an As dangling bond (backed by two Ga and one Al) near the interface of Al2O3 on As-terminated GaAs(001) (1.0 Å into the GaAs from interface 2, the lower As-terminated (001) face of GaAs against Al2O3, total charge 0, reaction: As• + H2O → As-OH + H) was studied in LC-ωPBE (remark: one path at one site in one model; the released atom ends up bonded, not free; an end point may not be fully relaxed; the end is hardly a minimum; more than one step, with one saddle converged; the products have a lower arrangement; not checked against measurements), where its reverse barrier equals 0.10 eV.